Simulation summary

At the r²SCAN+rVV10 level, Bi2ScNaCs2 (Ibam) shows a zz component of the Bi electric-field-gradient tensor in its principal axis system of 20.5 ×10²¹ V/m², a quadrupole asymmetry parameter for bismuth of 0.15, a magnitude of the Bi quadrupole coupling constant of 209 MHz and a position of the highest-frequency peak in the bismuth NQR spectrum of 34.8 MHz.

According to r²SCAN+rVV10, SbS2 (C2/m) has a Pugh's ratio B/G of 1.92, a longitudinal sound velocity of 3.54 km s⁻¹, a transverse acoustic velocity of 1.96 km s⁻¹, a vm of 2.19 km s⁻¹, a Debye temperature θD of 226 K and a κL,min of 0.50 W/(m K).